GeSiO4 (P63, No. 173), at 6 GPa
functional: r2SCAN
average electron effective mass: 0.52 m₀

TiSeTe, two-dimensional crystal, on the lattice of HfSeTe
functional: PBE
remark: doubtful
workfunction: 4.94 eV